{"compound": "face-centered cubic lead", "system": "pressurized to 4 GPa", "method": "PBE", "near-Fermi-level density of states (DOS, window half-width ≈ 0.2 eV) [states/eV per atom]": 0.485, "mean carrier speed at the Fermi energy [10⁵ m/s]": 14.53}
{"compound": "Mo2AsP", "space_group": "P-6m2", "method": "r²SCAN", "near-Fermi-level density of states (DOS, window half-width ≈ 0.2 eV) [states/eV per atom]": 0.418, "mean carrier speed at the Fermi energy [10⁵ m/s]": 5.788, "arithmetic mean of the Voigt and Reuss shear moduli [GPa]": 130.4, "Young's modulus (Voigt–Reuss–Hill average) [GPa]": 324.7, "C11 [GPa]": 326.5, "C12 [GPa]": 116.1}